DFT results

Q: What does HSE give for the (010) surface of Cu2GeO3 (Cc) (10.6 Å film)?
A: The conduction band minimum below the vacuum level is 4.83 eV.

Task: estimate the MACE-MPA-0 (machine-learned potential) result for neutral Sr_Pt in Sr2CoPtN (P4/mmm) (30-atom cell, from the pure elements).
Answer: formation energy 2.29 eV